Q: What does DFT-PBEsol give for the (001) surface of GdVO4 in I41/a (5.6 Å film)?
A: The surface energy per unit area is 0.70 J/m2.

Task: estimate the SevenNet-l3i5 (machine-learned potential) result for neutral interstitial O in AlNbO6Sr2 in #87 (40-atom cell, μi = μi(pure element)).
Answer: energy of formation 1.71 eV

Task: estimate the DFT-PBEsol result for a neutral Sb antisite on the Zn site in NSbSr2Zn in #11 (periodic cell with 30 atoms) (remark: doubtful: the moment doesn't fit the electron count, so bands are partly filled on this k-mesh).
Answer: M_tot per cell 0.675 Bohr magnetons and maximum site-projected spin moment 0.094 Bohr magnetons

Q: What does r2SCAN+SOC give for a neutral N interstitial in Rh3V in #194 (V-rich limit, 24-atom supercell)?
A: The energy of formation is 0.96 eV.

Task: estimate the DFT (r2SCAN) result for Sn substituting for Ni in L10 NiFe in P4/mmm (12.5% Sn).
Answer: mean density of states in a window of roughly ±0.4 eV centred on EF 0.587 states/eV per atom, spin polarization P close to the Fermi level -48.22 %, M_tot per cell 27.08 Bohr magnetons and maximum site-projected spin moment 2.892 Bohr magnetons

Task: estimate the EV93 result for Cl on the O site (4-fold site) in T′-CuLa2O4 (sublattice concentration 1/20).
Answer: mean density of states in a window of roughly ±0.4 eV centred on EF 0.106 states/eV per atom

Task: estimate the PET-MAD-S 1.6 (machine-learned potential) result for MgPb3S2Se2 in #160.
Answer: volume per atom 25.8 Å³/atom

Task: estimate the HSE06+D3(BJ) result for Mo3NbSe6Te2 in #1.
Answer: mean density of states in a window of roughly ±0.4 eV centred on EF 0.242 states/eV per atom

Q: What does N12 give for a neutral Co antisite on the Ti site in Co5RhTi2 in #139 (32-atom cell, μi = μi(pure element)) (remark: doubtful: it includes the strain energy of another functional's geometry)?
A: The energy of formation is 2.11 eV.

Q: What does DFT (r2SCAN) give for Ba substituting for Sr in double perovskite Sr2AlTaO6 in Fm-3m (1 in 8)?
A: The theoretical largest energy gap near the Fermi level is 4.171 eV and the theoretical HOMO-LUMO energy gap ΔEHL is 4.171 eV.

Q: What does DFT (r2SCAN) give for the (100) face of Ag7Cu in #65 (19.4-Å-thick slab)?
A: The mean density of states in a window of roughly ±0.2 eV centred on EF is 0.263 states/eV per atom.

Q: What does hybrid DFT (HSE06) give for the (100) face of Al3As3In2P2 in #44 (4.1-Å-thick slab)?
A: The theoretical Eg is 2.29 eV.

Q: What does AM05 give for Cd substituting for Sn in MoSn2 in I4/mcm (1 in 16)?
A: The mean density of states in a window of roughly ±0.4 eV centred on EF is 0.541 states/eV per atom.

Q: What does DFT (r2SCAN) give for a (100) thin film of Al2HfTa2 (with a thickness of about 11 Å, orientation given in the ordered crystal's own axes)?
A: The mean density of states in a window of roughly ±0.2 eV centred on EF is 0.841 states/eV per atom.

Q: What does DFT-PBEsol give for IrPdRh6 in #123?
A: The mean density of states in a window of roughly ±0.4 eV centred on EF is 1.286 states/eV per atom.

Task: estimate the r2SCAN+rVV10 result for ordered In1.5Al0.5O3 in #187.
Answer: heat of formation -2.17 eV per atom

Q: What does DFT (r2SCAN) give for Ru on the Cu site in CuO2Sr in #63 (sublattice concentration 1/8) (remark: doubtful: the run may have ended in a false, metastable or unconverged electronic or spin state)?
A: The spin polarization P close to the Fermi level is -29.69 % and the M_tot per cell is 3.996 Bohr magnetons.

Task: estimate the DFT-PBEsol result for a neutral Ti monovacancy (next to 12 Ti) in Ti4Zn in #139 (Ti-rich limit, 25-atom supercell).
Answer: energy of formation 2.27 eV

Task: estimate the DFT (r2SCAN) result for a neutral C interstitial in Al5Ba5In in #187 (33-atom cell, μi = μi(pure element)).
Answer: energy of formation 1.27 eV

Task: estimate the hybrid DFT (HSE06) result for AlLa3O in #63 (remark: doubtful: it includes the strain energy of another functional's geometry).
Answer: heat of formation -1.31 eV per atom

Q: What does DFT-PBEsol give for Nb on the Si site in HP-clinoenstatite MgO3Si (sublattice concentration 1/8)?
A: The M_tot per cell is 1 Bohr magnetons.

Task: estimate the DFT (r2SCAN) result for In substituting for Ge (site 8 of 11) in Ge11Si5 in Cm (1 in 33).
Answer: lattice constant a 6.873 Å, b 3.968 Å, cell length c 26.01 Å, average distance from the impurity site to the 4 nearest atoms 2.550 Å and relative change in mean atomic volume 1.062 %

Q: What does optB88-vdW give for Pt on the Ir site in Ca6IrSr2 in #225 (sublattice concentration 1/4)?
A: The mean density of states in a window of roughly ±0.4 eV centred on EF is 0.913 states/eV per atom.

Q: What does HISS give for Al3As4Ca4GaO4 in #8?
A: The theoretical Eg is 2.81 eV.

Task: estimate the optB88-vdW result for a (010) film of Nb3WMo2 (about 8 Å thick ({100} on the underlying tetragonal axes)).
Answer: E_vac − EF 3.89 eV

Task: estimate the DFT (LDA) result for Ga4MgSe6Te2Zn in #5.
Answer: heat of formation -0.57 eV per atom

Q: What does DFT (r2SCAN) give for a neutral P vacancy in BaIr2BP in I4mm (25-atom cell)?
A: The mean density of states in a window of roughly ±0.4 eV centred on EF is 0.373 states/eV per atom.

Q: What does HSE06+D3(BJ) give for Cl2Lu2Sn in #164 (remark: doubtful: it includes the strain energy of another functional's geometry)?
A: The heat of formation is -1.58 eV per atom.

Q: What does BEEF-vdW give for the (010) surface of Mg2Y3Au3Zn in Amm2 (13.0 Å film) (remark: doubtful: it includes the strain energy of another functional's geometry)?
A: The surface energy per unit area is 1.27 J/m2.

Task: estimate the BLYP result for the (10-11) surface of Ir3Cu2 in R-3m (6.9 Å film) (remark: doubtful: it includes the strain energy of another functional's geometry).
Answer: surface energy per unit area 1.93 J/m2

Q: What does DFT-PBEsol give for a neutral Fe-on-Nb antisite in NbFeRh6 in P4/mmm (32-atom cell, from the pure elements)?
A: The energy of formation is 2.19 eV.

Task: estimate the r2SCAN+rVV10 result for Zn on the Li site (site 2 of 2) in wurtz-kesterite CoLi2S4Sn (sublattice concentration 1/8).
Answer: M_tot per cell 11 Bohr magnetons and maximum site-projected spin moment 2.372 Bohr magnetons